Simulation summary

* amorphous SiO2/HfO2 with an oxide layer of 75% Th and 25% Zr: r2SCAN (remark: a learned potential made the glass) threshold shift -0.287 V, added thickness 3.04 Å, energy per cation from its crystalline oxide 0.499 eV
* a-SiO2/a-HfO2 interface with Al–Ti oxide interlayer (cation ratio 75:25): r2SCAN (remark: a learned potential made the glass) threshold shift 0.167 V, added thickness 2.10 Å, energy per cation from its crystalline oxide 0.366 eV